DFT results

Formula; Case; Theory; Remark; ν̃_harm [1/cm]
amorphous SiO2 with 4.1 OH per nm²; band of the symmetric C-H stretch of CH2 bonded to C and N (one mode per cell) at the reacting site after the step (O)2Hf(NEtMe)2* + H2O → (O)2Hf(NEtMe)(OH)* + HNEtMe (earlier: Hf(NEtMe)4 binds at O-H and loses NEtMe as HNEtMe, then the grafted group loses NEtMe as HNEtMe to another O-H), 1.5 nm² cell; rev-vdW-DF2; "such values missed their lab check in r2SCAN+rVV10; one small patch, and a learned potential made the glass; the product may have lower forms"; 2895